Calculated properties

- amorphous In-Ga oxide (In:Ga = 2:1), Ga atom (bonded to 4 O; 3.08 Å from the defect) at interstitial H (charge +1; as a hydroxyl; nearest metals Ga at 2.6 Å, In at 2.7 Å, In at 2.8 Å, In at 2.8 Å and Ga at 3.1 Å): r²SCAN (remark: not checked against measurements; a learned potential made the glass; without the cell's charged background, about 0.2 eV higher per unit of positive charge; with the core hole its sign may differ) initial-state Ga 1s core-level binding energy shift relative to the Ga average in the defect-free film 0.10 eV, initial-state Ga 1s core-level binding energy shift relative to the same atom in the defect-free structure 0.10 eV
- amorphous In-Ga-O with In:Ga = 1:5, Ga atom (bonded to 5 O; to 4 O without the defect; 3.87 Å from the defect) at an O vacancy (charge 0; the missing O was bonded to 3 Ga; nearest metals Ga at 1.9 Å, Ga at 2.2 Å, Ga at 2.4 Å, Ga at 2.6 Å and Ga at 3.9 Å): r²SCAN (remark: not checked against measurements; a learned potential made the glass; with the core hole its sign may differ) initial-state Ga 1s core-level binding energy shift relative to the Ga average in the defect-free film 0.11 eV, initial-state Ga 1s core-level binding energy shift relative to the same atom in the defect-free structure -0.28 eV
- amorphous In-Ga-Zn-O (In:Ga:Zn = 1:4:1), Ga atom (bonded to 5 O; 3.49 Å from the defect) at an O vacancy holding two H (charge +2; as one H on metal and a hydroxyl; the missing O was bonded to 3 Ga and 1 Zn; nearest metals Ga at 1.8 Å, Ga at 2.0 Å, Ga at 2.4 Å, Zn at 2.7 Å and Ga at 3.5 Å): r²SCAN (remark: not checked against measurements; a learned potential made the glass; without the cell's charged background, about 0.2 eV higher per unit of positive charge; with the core hole its sign may differ) initial-state Ga 1s core-level binding energy shift relative to the Ga average in the defect-free film -0.20 eV, initial-state Ga 1s core-level binding energy shift relative to the same atom in the defect-free structure 0.06 eV
- amorphous In-Ga-O with In:Ga = 1:1, Ga atom (bonded to 5 O; 2.92 Å from the defect) at interstitial H (charge -1; as H on metal; nearest metals In at 1.8 Å, Ga at 2.9 Å, Ga at 3.0 Å, Ga at 3.2 Å and Ga at 3.3 Å): r²SCAN (remark: not checked against measurements; a learned potential made the glass; usually not the lowest form at this charge; without the cell's charged background, about 0.2 eV higher per unit of positive charge; with the core hole its sign may differ) initial-state Ga 1s core-level binding energy shift relative to the Ga average in the defect-free film -0.36 eV, initial-state Ga 1s core-level binding energy shift relative to the same atom in the defect-free structure -0.15 eV
- amorphous Ga-Zn-O with Ga:Zn = 5:1, Ga atom (bonded to 4 O; 2.93 Å from the defect) at an O vacancy (charge 0; the missing O was bonded to 2 Ga and 1 Zn; nearest metals Ga at 1.3 Å, Zn at 1.8 Å, Ga at 2.4 Å, Ga at 2.9 Å and Zn at 3.5 Å): r²SCAN (remark: not checked against measurements; a learned potential made the glass; with the core hole its sign may differ) initial-state Ga 1s core-level binding energy shift relative to the Ga average in the defect-free film -0.06 eV, initial-state Ga 1s core-level binding energy shift relative to the same atom in the defect-free structure 0.05 eV
- amorphous In-Ga-Zn-O (In:Ga:Zn = 3:2:1), Ga atom (bonded to 4 O; 2.80 Å from the defect) at an O vacancy holding one H (charge +1; as H on metal; the missing O was bonded to 1 In, 2 Ga and 1 Zn; nearest metals Ga at 1.8 Å, In at 2.0 Å, Ga at 2.6 Å, Zn at 3.1 Å and Ga at 3.2 Å): r²SCAN (remark: not checked against measurements; a learned potential made the glass; without the cell's charged background, about 0.2 eV higher per unit of positive charge; with the core hole its sign may differ) initial-state Ga 1s core-level binding energy shift relative to the Ga average in the defect-free film -0.24 eV, initial-state Ga 1s core-level binding energy shift relative to the same atom in the defect-free structure -0.04 eV
- amorphous Ga-Zn-O with Ga:Zn = 2:1, Ga atom (bonded to 4 O; 3.63 Å from the defect) at interstitial H (charge -1; as a hydroxyl; nearest metals Ga at 2.4 Å, Ga at 2.4 Å, Ga at 2.6 Å, Ga at 2.9 Å and Ga at 3.0 Å): r²SCAN (remark: not checked against measurements; a learned potential made the glass; metals trap two of the electrons; includes a lasting rearrangement of the glass; without the cell's charged background, about 0.2 eV higher per unit of positive charge; with the core hole its sign may differ) initial-state Ga 1s core-level binding energy shift relative to the Ga average in the defect-free film -0.18 eV, initial-state Ga 1s core-level binding energy shift relative to the same atom in the defect-free structure -0.10 eV
- amorphous In-Ga-Zn-O (In:Ga:Zn = 1:3:2), Ga atom (bonded to 5 O; 3.94 Å from the defect) at an O vacancy (charge +2; the missing O was bonded to 1 In and 2 Ga; nearest metals In at 2.2 Å, Ga at 2.4 Å, Ga at 2.8 Å, Ga at 2.9 Å and Zn at 3.0 Å): r²SCAN (remark: not checked against measurements; a learned potential made the glass; without the cell's charged background, about 0.2 eV higher per unit of positive charge; with the core hole its sign may differ) initial-state Ga 1s core-level binding energy shift relative to the Ga average in the defect-free film 0.64 eV, initial-state Ga 1s core-level binding energy shift relative to the same atom in the defect-free structure 0.59 eV
- amorphous In-Ga-O with In:Ga = 1:2, Ga atom (bonded to 5 O; 2.98 Å from the defect) at interstitial H (charge +1; as a hydroxyl; nearest metals Ga at 2.3 Å, Ga at 2.5 Å, Ga at 2.6 Å, In at 2.8 Å and In at 2.9 Å): r²SCAN (remark: not checked against measurements; a learned potential made the glass; without the cell's charged background, about 0.2 eV higher per unit of positive charge; with the core hole its sign may differ) initial-state Ga 1s core-level binding energy shift relative to the Ga average in the defect-free film 0.01 eV, initial-state Ga 1s core-level binding energy shift relative to the same atom in the defect-free structure 0.10 eV
- amorphous In-Ga-Zn-O (In:Ga:Zn = 2:3:1), Ga atom (bonded to 4 O; 3.54 Å from the defect) at an O vacancy holding two H (charge +2; as one H on metal and a hydroxyl; the missing O was bonded to 2 In and 2 Ga; nearest metals Ga at 1.9 Å, Ga at 2.4 Å, In at 2.5 Å, In at 3.0 Å and In at 3.4 Å): r²SCAN (remark: not checked against measurements; a learned potential made the glass; without the cell's charged background, about 0.2 eV higher per unit of positive charge; with the core hole its sign may differ) initial-state Ga 1s core-level binding energy shift relative to the Ga average in the defect-free film 0.36 eV, initial-state Ga 1s core-level binding energy shift relative to the same atom in the defect-free structure 0.04 eV
- amorphous In-Ga-Zn-O (In:Ga:Zn = 1:2:1), Ga atom (with a share of the trapped electrons; neighbours O at 1.86, 1.98 and 1.99 Å; nearest metal Zn at 2.36 Å; 3.17 Å from the defect) at interstitial H (charge -1; as a hydroxyl; nearest metals Zn at 2.2 Å, Ga at 2.2 Å, In at 2.7 Å, Zn at 2.8 Å and Ga at 3.1 Å): r²SCAN (remark: not checked against measurements; a learned potential made the glass; metals trap two of the electrons, and in HSE06 such forms are almost never as stable as charge +1; without the cell's charged background, about 0.2 eV higher per unit of positive charge; with the core hole its sign may differ) initial-state Ga 1s core-level binding energy shift relative to the Ga average in the defect-free film -0.19 eV, initial-state Ga 1s core-level binding energy shift relative to the same atom in the defect-free structure -0.37 eV